First-principles data

r2SCAN meta-GGA gives hafnium-site calcium neighboring the oxygen vacancy (Ca_Hf–V_O) in monoclinic HfO2 (space group P2_1/c) (0 charge state, on the oxygen site with 3 hafnium neighbors between 2.04 and 2.14 Å) (remark: such values missed their lab check) an O 1s initial-state CLS (binding-energy scale, perfect-crystal reference) of one atom at a distance of 2.2 Å from the defect centre of -0.21 eV, an O 1s initial-state CLS (binding-energy scale, perfect-crystal reference) of one atom at a distance of 2.3 Å from the defect centre of -0.67 eV, an initial-state O 1s core-level binding-energy shift relative to the perfect crystal (single atom 2.5 Å from the defect center, lower value of the 2 inequivalent sites at that distance) of -0.46 eV, an O 1s BE shift vs. defect-free bulk in the initial-state approximation (single atom 2.5 Å from the defect centre, higher-valued of 2 environments at this distance) of -0.36 eV, an O 1s initial-state CLS (binding-energy scale, perfect-crystal reference) of one atom at a distance of 2.8 Å from the defect centre of 0.35 eV and an initial-state O 1s core-level shift (CLS, binding-energy scale) from the perfect lattice for one atom in the shell 3.1 Å from the defect center, ranked 3rd of the shell's 3 site classes by decreasing value of 0.07 eV.
r2SCAN meta-GGA gives zirconium-site lanthanum neighboring hafnium-site silicon (La_Zr–Si_Hf) in HfO4Zr (space group Pc) (-1 charge state, polar o-phase, Hf and Zr ordered on alternate (001) planes) (remark: such values missed their lab check) an O 1s initial-state CLS (binding-energy scale, perfect-crystal reference) of one atom at a distance of 3.2 Å from the defect centre of -0.44 eV, an initial-state O 1s core-level binding-energy shift relative to the perfect crystal (single atom 3.3 Å from the defect center, lower value of the 2 inequivalent sites at that distance) of -0.57 eV, an oxygen 1s initial-state chemical shift in binding energy, referenced to the perfect lattice and averaged over the 2 atoms in the higher-valued of 2 distinct sets lying 3.3 Å from the centre of the defect of 0.20 eV, an O 1s initial-state CLS (binding-energy scale, perfect-crystal reference) of one atom at a distance of 3.4 Å from the defect centre of -0.35 eV, an O 1s initial-state CLS (binding-energy scale, perfect-crystal reference) of one atom at a distance of 3.9 Å from the defect centre of -0.41 eV and an O 1s initial-state CLS (binding-energy scale, perfect-crystal reference) of one atom at a distance of 4.0 Å from the defect centre of -0.59 eV.
r2SCAN meta-GGA predicts that C on O's site next to interstitial Li in β-Ga2O3 (space group C2/m) (charge +1, on the O site with 3 Ga at 1.84 to 1.94 Å) (remark: such values missed their lab check) has an O 1s initial-state CLS (binding-energy scale, perfect-crystal reference) of one atom at a distance of 4.1 Å from the defect centre of -0.05 eV and an O 1s initial-state CLS (binding-energy scale, perfect-crystal reference) of one atom at a distance of 4.5 Å from the defect centre of 0.53 eV.
r2SCAN meta-GGA gives lanthanum-site hafnium neighboring lanthanum-site strontium (Hf_La–Sr_La) in A-La2O3 (0 charge state, on the oxygen site with 4 lanthanum neighbors between 2.37 and 2.45 Å) (remark: such values missed their lab check) an O 1s initial-state CLS (binding-energy scale, perfect-crystal reference) of one atom at a distance of 3.5 Å from the defect centre of 0.29 eV, an initial-state O 1s core-level binding-energy shift relative to the perfect crystal (single atom 3.9 Å from the defect center, lower value of the 2 inequivalent sites at that distance) of -0.16 eV, an O 1s BE shift vs. defect-free bulk in the initial-state approximation (single atom 3.9 Å from the defect centre, higher-valued of 2 environments at this distance) of 0.25 eV and an O 1s initial-state CLS (binding-energy scale, perfect-crystal reference) of one atom at a distance of 5.2 Å from the defect centre of -0.21 eV.
r2SCAN meta-GGA gives Ge on Zr's site next to Nb on Zr's site in monoclinic ZrO2 (space group P21/c) (charge +1) (remark: such values missed their lab check) an O 1s initial-state CLS (binding-energy scale, perfect-crystal reference) of one atom at a distance of 1.0 Å from the defect centre of 0.63 eV, an O 1s initial-state CLS (binding-energy scale, perfect-crystal reference) of one atom at a distance of 1.7 Å from the defect centre of 0.09 eV, an O 1s initial-state CLS (binding-energy scale, perfect-crystal reference) of one atom at a distance of 2.3 Å from the defect centre of 0.38 eV, an O 1s initial-state CLS (binding-energy scale, perfect-crystal reference) of one atom at a distance of 2.5 Å from the defect centre of 0.71 eV, an O 1s initial-state CLS (binding-energy scale, perfect-crystal reference) of one atom at a distance of 2.6 Å from the defect centre of 0.27 eV and an O 1s initial-state CLS (binding-energy scale, perfect-crystal reference) of one atom at a distance of 2.9 Å from the defect centre of 0.07 eV.
r2SCAN meta-GGA gives aluminum-site magnesium neighboring oxygen-site nitrogen (Mg_Al–N_O) in sapphire (Al2O3) (in the q = +2 charge state) (remark: such values missed their lab check) an O 1s initial-state CLS (binding-energy scale, perfect-crystal reference) of one atom at a distance of 2.9 Å from the defect centre of 0.51 eV, an O 1s initial-state CLS (binding-energy scale, perfect-crystal reference) of one atom at a distance of 3.0 Å from the defect centre of 1.13 eV, an O 1s initial-state CLS (binding-energy scale, perfect-crystal reference) of one atom at a distance of 3.1 Å from the defect centre of 0.34 eV, an O 1s initial-state CLS (binding-energy scale, perfect-crystal reference) of one atom at a distance of 3.3 Å from the defect centre of 0.98 eV, an O 1s initial-state CLS (binding-energy scale, perfect-crystal reference) of one atom at a distance of 4.7 Å from the defect centre of 1.06 eV and an O 1s initial-state CLS (binding-energy scale, perfect-crystal reference) of one atom at a distance of 4.8 Å from the defect centre of 1.11 eV.